Q: What does transition-state theory on optB88-vdW//r2SCAN+rVV10 give for the reaction [C6H3N3]H* + RuO4 → [C6H3N3]ORuO2(OH)* at a full inhibitor layer of benzotriazole (bound by benzotriazole → C6H4N3* + ½ H2; 5.0 per nm²) on bare TiN(100) (1.78 nm² cell, gas at 10 Pa) (remark: not checked against measurements; from a constrained structure, not a true saddle; the adsorbed precursor is ionized, so this holds only at about one per cell; the true top may be higher; with estimated vibrations)?
A: The base-10 logarithm of the per-site net rate in s⁻¹ at 150 °C, assuming no competing reactions is 0.3, the base-10 logarithm of the per-site net rate in s⁻¹ at 250 °C, assuming no competing reactions is -0.2 and the base-10 logarithm of the per-site net rate in s⁻¹ at 350 °C, assuming no competing reactions is -2.0.

Task: estimate the harmonic transition-state theory on r2SCAN+rVV10//rev-vdW-DF2 result for the reaction CH2N* → HCN* + H* on Si-terminated TiSi(210) (axes b < c < a) (remark: the same calculation in rev-vdW-DF2 missed its lab check on barriers).
Answer: log10 of the rate constant of the forward reaction in s⁻¹ at 200 °C -0.6, log10 of the rate constant of the forward reaction in s⁻¹ at 300 °C 1.8, log10 of the rate constant of the forward reaction in s⁻¹ at 400 °C 3.5 and base-10 logarithm of the per-site reverse rate constant in s⁻¹ at 300 °C and unit coverages 5.3

Q: What does ωB97M-V//ωB97X-D3(BJ) give for gaseous TiCpMe⁻ (quartet, anion of: (cyclopentadienyl)(methyl)titanium) (remark: the doublet is spin-contaminated, so the true gap may differ much; a ground state's spin is unsure; more diffuse functions might bind the anion more)?
A: The electronic energy difference E(doublet) − E(quartet) is 0.04 eV.

Q: What does PBEsol on rescaled r2SCAN geometries give for (211) cleavage of ClNa [#225] (for a stepped cleave in a cell measuring 7.92 by 9.69 Å) (remark: not checked against measurements)?
A: The relaxed work of separation W_sep for the lowest-energy structure found with r2SCAN (both surfaces combined) is 0.786 J/m^2.

Q: What does RPBE//rev-vdW-DF2 give for CI* → C* + I* on Ru(0001) (remark: not checked against measurements)?
A: The reaction energy with each species adsorbed separately is -1.66 eV.

Q: What does scalar-relativistic PBE0 give for a pair of neutral Ga and Cs atoms in vacuum (most stable electronic state found, E = 0 for the dissociated atoms) (remark: not checked against measurements)?
A: The potential energy of interaction with the atoms 0.3 Å apart is 10059.0 eV, the potential energy of interaction with the atoms 0.35 Å apart is 6800.4 eV, the potential energy of interaction with the atoms 0.4 Å apart is 4764.3 eV, the potential energy of interaction with the atoms 0.45 Å apart is 3347.9 eV, the potential energy of interaction with the atoms 0.5 Å apart is 2413.9 eV and the potential energy of interaction with the atoms 0.6 Å apart is 1355.7 eV.

Task: estimate the r2SCAN ΔSCF on r2SCAN+rVV10 geometries result for an N atom (in H7NSi3; bonded to 3 Si, and to Si of the surface) of reacted trisilylamine (split into H7NSi3 (on Ni and Si), H (on Si) and H (on Ni)) on clean NiSi(010) (Pnma setting, b the shortest axis) (surface concentration Γ = 0.89 nm⁻²) (remark: its lab check passed, but had no case like this; the thin slab distorts; the surface is metastable, as it has a lower form; other products may be lower).
Answer: N 1s binding energy (referenced to the Fermi level, calibrated to one measured line) 398.41 eV

Task: estimate the r2SCAN+rVV10 result for one NH3 molecule in amorphous SiCN:H dielectric whose H atomic fraction is 39% (represented by Si36N22C28H54) (at the migration bottleneck of one glass model, centred 1.84 Å from the nearest atom before gas insertion, tightest contact 1.97 Å from guest H to host H) (remark: the glass is a bond-switching model).
Answer: length of the diffusive jump over the energy barrier 5.5 angstrom, largest net atomic displacement in the glass network on barrier crossing 0.2 angstrom, single-hop migration barrier from the shallower site (coarser settings) 0.34 eV and activation energy for that single hop out of the deeper well (coarser computational settings) 0.43 eV

Task: estimate the a collision-limit estimate on r2SCAN-D4//PBE0-D3(BJ) result for the gas-phase reaction In(hfac) → In + hfac (hfac: hexafluoroacetylacetonato) (remark: not checked against measurements; spin-orbit coupling is treated only roughly).
Answer: log10 of the upper limit to the high-pressure-limit rate constant (s⁻¹) at 200 °C -28.3, log10 of the upper limit to the high-pressure-limit rate constant (s⁻¹) at 300 °C -20.3 and log10 of the upper limit to the high-pressure-limit rate constant (s⁻¹) at 400 °C -14.7

Task: estimate the r2SCAN-D4//ωB97X-D3(BJ) result for the formation of Ta((CH3)3CNH)(N(CH3)2)3(NH2NH) from Ta((CH3)3CN)(N(CH3)2)3 and N2H4 in the gas phase (remark: not checked against measurements).
Answer: enthalpy of the singlet transition state relative to the separated reactants at 298 K 36.2 kJ/mol

Q: What does HSE06 give for Ni substituting for Ti (Ni_Ti) in anatase (O2Ti) (lowest-energy configuration for each charge state) (remark: the supercell may bias an open shell's anisotropy; not checked against measurements)?
A: The algebraically smallest eigenvalue of P_ij, the elastic dipole tensor, in the -2 charge state with E_F at the valence-band edge (positive if the crystal expands) is 0.4 eV, the intermediate principal value of the elastic dipole tensor (positive = expansive) for charge state -2, Fermi level at the VBM is 9.0 eV and the elastic dipole tensor, max. principal value (q = -2, E_F at VBM, > 0 for expansion) is 9.0 eV.

Q: What does r2SCAN + T-matrix and Boltzmann transport give for Na on Ga's site in ZnInGaO4 [R3m] (ordered model, charge -2, no free-carrier scattering, 1e20 defects/cm³) (remark: this method missed its lab check on dopants that give free carriers; the real, disordered material conducts heat much less well)?
A: The mean phonon-defect scattering rate τ⁻¹ at 0.5 THz from the mass perturbation V_M alone is 0.0025 ns⁻¹, the mean phonon-defect scattering rate τ⁻¹ at 1 THz from the mass perturbation V_M alone is 0.038 ns⁻¹, the mean phonon-defect scattering rate τ⁻¹ at 1.5 THz from the mass perturbation V_M alone is 0.19 ns⁻¹, the mean phonon-defect scattering rate τ⁻¹ at 2 THz from the mass perturbation V_M alone is 0.54 ns⁻¹, the mean phonon-defect scattering rate τ⁻¹ at 3 THz from the mass perturbation V_M alone is 0.95 ns⁻¹ and the mean phonon-defect scattering rate τ⁻¹ at 4 THz from the mass perturbation V_M alone is 3.1 ns⁻¹.